Computed values

* rhombohedral ordered HgTe₀.₈Se₀.₂ in R3m, hole carriers: HSE06 + spin-orbit coupling (S²σ/τ)_max at room temperature subject to abs(S) ≥ 100 μV/K 1.7 ×10¹⁰ W/(m K² s), (S²σ/τ)_max at T = 600 K subject to abs(S) ≥ 100 μV/K 8.8 ×10¹⁰ W/(m K² s)
* orthorhombic Pd₂AuF₁₁ in Ibam: r2SCAN+rVV10 principal EFG component V_zz at the Au site -27.2 ×10²¹ V/m², Au-site field-gradient asymmetry parameter 0.44, absolute value of the nuclear quadrupole coupling constant of gold 359 MHz, max. NQR freq. (Au) 185 MHz
* Sc6GaBi2 in P-62m: r²SCAN T_C 502 K, stiffness constant D in the magnon dispersion E = Dq² 512 meV Å², exchange stiffness constant A_ex 5.6 pJ/m
* In₀.₂₅Al₀.₇₅N/In₀.₁₂₅Al₀.₃₇₅Ga₀.₅N heterostructure, coherently strained to (0001)-oriented GaN: HSE06 + spin-orbit coupling (remark: this method failed a lab check: barrier for holes) valence band step from In₀.₁₂₅Al₀.₃₇₅Ga₀.₅N to In₀.₂₅Al₀.₇₅N -0.129 eV
* SbB3O6 in C2, at 600 K: r²SCAN lattice thermal conductivity 3.6 W/(m·K), isotope-pure lattice thermal conductivity (LTC) 3.7 W/(m·K), phonon thermal conductivity for a grain size of 100 nm 3.1 W/(m·K), phonon thermal diffusivity D_ph 1.2 mm²/s, anharmonic phonon linewidth as a percentage of phonon frequency (weighted by heat capacity) 3.5
* Y3AlO in Cmcm: r²SCAN worst-axis ρ_0λ 237 ×10⁻¹⁶ Ω m²
* double perovskite Ca₂FeOsO₆, 189Os nuclear gamma resonance (NGR) spectrum: r²SCAN nuclear quadrupole coupling constant of osmium 1.13 mm/s, principal EFG component V_zz at the Os site 1.59 ×10²¹ V/m², Os-site field-gradient asymmetry parameter 0.82
* alpha-cristobalite SiO2 in P41212, at 300 K: r²SCAN Γ_4ph as a percentage of Γ_total for heat-carrying phonons 8, tunnelling contribution as a percentage of thermal conductivity 8
* orthorhombic Pd₃Au₂Ga₈ in Cmmm, 197Au nuclear gamma resonance (NGR) spectrum: r²SCAN QS(Au) 0.64 mm/s, principal EFG component V_zz at the Au site 6.05 ×10²¹ V/m², Au-site field-gradient asymmetry parameter 0.08
* orthorhombic ordered CdTe₀.₇₅Se₀.₂₅ in Pmm2: r2SCAN+rVV10 u_rms(Cd) along a at 298 K 0.158 Å, rms displacement of Cd along the b axis at 298 K 0.156 Å, rms thermal displacement of Cd atoms parallel to c at 298 K 0.165 Å, u_rms(Te) along a at 298 K 0.139 Å, rms displacement of Te along the b axis at 298 K 0.134 Å, rms thermal displacement of Te atoms parallel to c at 298 K 0.144 Å
* vanadium aluminum carbide (0001) (P6₃/mmc)/iron diselenide (001) (Pnnm): r2SCAN+rVV10 with HSE06 band edges (remark: this method failed a lab check: a barrier's change between two metals on one substrate) electron barrier height 0.66 eV, hole barrier height 0.89 eV
* orthorhombic Rb₂CoCrS₄ in Fddd: r2SCAN+rVV10 shifted to the HSE06 gap computed onset–gap separation (E_onset − E_gap) 0.02 eV, photon energy hν at the 10 per micron onset of direct absorption 1.02 eV, α at 589 nm (direct transitions only) 2.8 per μm, limiting efficiency of a 0.5-micrometre-thick solar cell based on the direct absorption spectrum 30.3 %